DFT-HSE06 run on diamond-cubic germanium, iron interstitial defect, at the measured lattice, charge +1, spin 3/2, about C3v symmetry, nucleus: Ge with 4 Ge at 2.44 to 2.49 Å and 1 Fe at 2.92 Å, 2.92 Å from the atom with the most spin, mean of 3 alike (remark: the isotropic part lacks core polarization) finished: isotropic ⁷³Ge hyperfine coupling a = -3.18 MHz, axial ⁷³Ge hyperfine coupling b (A∥ = a + 2b) = 0.18 MHz
PBEsol on HSE06 geometries run on rutile GeO2 (space group P42/mnm), Zn on Ge's site, charge 0, spin 1, about Cs symmetry, nucleus: Ge with 6 O at 1.82 to 1.95 Å, 1.95 Å from the atom with the most spin (remark: another electronic state than HSE06's; the isotropic part lacks core polarization) finished: isotropic ⁷³Ge hyperfine coupling a = 6.17 MHz, axial ⁷³Ge hyperfine coupling b (A∥ = a + 2b) = -0.08 MHz